PBEsol gives Fe2OF3 (#38) (remark: doubtful) a density of states within about 0.4 eV of the Fermi level of 0.748 states/eV per atom and a spin polarisation near the Fermi level of -81.73 %.

PBEsol gives SnSi11 (#21) (constrained to the GeSi11 lattice) a density of states within about 0.4 eV of the Fermi level of 0.355 states/eV per atom.

LDA predicts that WO2 (#14) has a density of states within about 0.4 eV of the Fermi level of 0.212 states/eV per atom.

vdW-DF predicts that CdCuAl4O8 (#216) (+2% isotropic strain within the (001) plane) has a density of states within about 0.4 eV of the Fermi level of 0.242 states/eV per atom, a spin polarisation near the Fermi level of -70.85 % and a largest spin moment on one atom of 0.582 μB.

PBEsol gives Co9S8 (#225) (uniaxial strain ε = -1% along [001]) a density of states within about 0.4 eV of the Fermi level of 0.394 states/eV per atom, an energy relative to the unstrained cell of 0.959 meV/atom and a uniaxial stress, positive in tension of -2.249 GPa.

PBE+rVV10L predicts that Fe2CoPt (Pmm2) (+1.6% biaxial strain in the (001) plane, other dimensions held) has a density of states within about 0.4 eV of the Fermi level of 0.727 states/eV per atom, a spin polarisation near the Fermi level of -54.92 % and a largest spin moment on one atom of 2.912 μB.

PBE+D3(BJ) predicts that W2MoVS8 (#25) (-1.5% isotropic strain within the (010) plane) has a density of states within about 0.4 eV of the Fermi level of 0.242 states/eV per atom, an energy relative to the unstrained cell of 7.061 meV/atom and a mean in-plane stress, positive in tension of -4.441 GPa.

r²SCAN gives ZrTa2C3 (#11) a density of states within about 0.4 eV of the Fermi level of 0.273 states/eV per atom.

r²SCAN predicts that ordered Hf0.5Ti0.5N (#8) has a density of states within about 0.4 eV of the Fermi level of 0.379 states/eV per atom and an energy relative to the C2/m order of -2.175 meV/atom.

PBEsol gives ZrTa5C6 (#164) a density of states within about 0.4 eV of the Fermi level of 0.305 states/eV per atom.

WC predicts that Nb2TiVO8 (#12) has a density of states within about 0.4 eV of the Fermi level of 0.467 states/eV per atom, a spin polarisation near the Fermi level of 52.89 % and a largest spin moment on one atom of 1.342 μB.

PBE gives antiperovskite Mn3GaC (spins antiparallel between neighbouring (111) planes) a density of states within about 0.4 eV of the Fermi level of 0.813 states/eV per atom, a largest spin moment on one atom of 1.739 μB and an energy relative to the ferromagnetic start of -6.46 meV per Mn atom. In experiments on Mn3GaC (cubic perovskite type, Pm-3m), the ordered moment is 1.8 μB (for Mn, 4.2 K, antiferromagnetic state, neutron diffraction).

r2SCAN+D3(BJ) gives NbW3S4Se4 (#6) (uniaxial strain ε = +1.5% along [010]) a density of states within about 0.4 eV of the Fermi level of 0.228 states/eV per atom, an energy relative to the unstrained cell of 2.549 meV/atom and a uniaxial stress, positive in tension of 2.794 GPa.

PBE predicts that ScTaInC (P3m1) (P3m1 order with 33% unlike pairs) has a density of states within about 0.4 eV of the Fermi level of 0.341 states/eV per atom.

LAK predicts that TiTa2Nb3N6 (P3m1) (-1.6% biaxial strain in the (0001) plane) has a density of states within about 0.4 eV of the Fermi level of 0.262 states/eV per atom.

PBEsol predicts that Co2Si (Pnnm) (on the lattice of Pd2Si) has a density of states within about 0.4 eV of the Fermi level of 1.292 states/eV per atom, a spin polarisation near the Fermi level of -55.41 % and a largest spin moment on one atom of 1.148 μB.

LAK predicts that SiZr2NbO8 (#115) has a density of states within about 0.4 eV of the Fermi level of 0.223 states/eV per atom.

rev-vdW-DF2 gives TiV4Si3 (#140) a density of states within about 0.4 eV of the Fermi level of 0.836 states/eV per atom.

PBE gives spinel FeCr2S4 (#227) (remark: doubtful: the average over energy may be far from the value at the Fermi level itself, and can even change the other way) a density of states within about 0.4 eV of the Fermi level of 0.471 states/eV per atom and a spin polarisation near the Fermi level of 90.93 %.

LDA gives Mn4Ni3Pd (#229) (under 8 GPa pressure) a density of states within about 0.4 eV of the Fermi level of 0.907 states/eV per atom and a largest spin moment on one atom of 2.914 μB.

LDA predicts that HfTi2VS8 (#10) has a density of states within about 0.4 eV of the Fermi level of 0.366 states/eV per atom, a spin polarisation near the Fermi level of 30.09 % and a largest spin moment on one atom of 0.589 μB.

PBE gives ordered HfS0.5SeTe0.5 (#156) (P3m1 ordering, 10% unlike pairs) a density of states within about 0.4 eV of the Fermi level of 0.155 states/eV per atom.

LDA gives B6N5P (#8) a density of states within about 0.4 eV of the Fermi level of 0.106 states/eV per atom.

SCAN predicts that NbSiC2 (Ima2) has a density of states within about 0.4 eV of the Fermi level of 0.374 states/eV per atom.